Calculated properties

formula; symmetry; case; functional; remark; ionization potential [eV]
ordered CdS0.5Se0.5; P3m1; (11-20) surface plane, 10.5 Å thick film; DFT (PBEsol); -; 5.86
MoSSe; C2/m; 2D slab, 1-layer-thick film; BLYP; -; 5.25
Sn2BiSb3Te8; Pm; 2D slab, 1-layer-thick film; rev-vdW-DF2; -; 5.13
CdI2; -; sulfur incorporated on the iodine sublattice in a sheet, doped with 4.17% sulfur, biaxially strained in-plane by +1%; DFT (PBEsol); -; 6.32
HCdOCl; P63mc; (11-20) surface plane, 9.1 Å thick film; DFT (PBEsol); -; 7.03
WMoO6; Amm2; sheet, 2 layers; r2SCAN meta-GGA; doubtful; 8.04
B2CS; R3m; (11-20) surface plane, 8.7 Å thick film; WC; -; 4.75
MgP2SnS6; -; 2D slab; DFT (PBEsol); -; 5.65
Te5Se; C2; (100) surface plane, 11.8 Å thick film; DFT (PBEsol); -; 5.07
rock-salt LiCl; Fm-3m; (001) surface plane, 12.9 Å thick film; DFT (PBE); -; 7.09
In2GaAl2As5; Cm; (010) surface plane, 6.3 Å thick film; DFT (PBE); -; 5.13
SiSSe; P3m1; 2D slab, 3L; r2SCAN+D3(BJ); doubtful; 6.17
4H-PbI2; P63mc; sheet, 2 layers; PBE+D3(BJ); -; 6.24
SiO2; -; (100) surface slab, roughly 13 angstroms thick; r2SCAN meta-GGA; -; 9.02
ZnSiN2; R-3m; (11-20) surface plane, 8.5 Å thick film; rev-vdW-DF2; -; 5.61
chalcopyrite LiInTe2; I-42d; (110) surface, 6.9 Å film; DFT (PBE); -; 5.48